Calculated properties

Task: estimate the r2SCAN molecular dynamics result for one impact of a neutral 6.8 eV Xe atom on bare Pt(111) (incident at 45° from the normal, on a line that passes 1.34 Å from Pt at the top and 1.03 Å from Pt at the top, slab at 0 K) (remark: one trajectory, not a mean).
Answer: greatest depth of the Xe (below the host's highest atom, negative above it) -1.74 Å, closest approach of the projectile to any Pt atom 2.24 Å and greatest recoil energy of any of the slab's Pt atoms 1.23 eV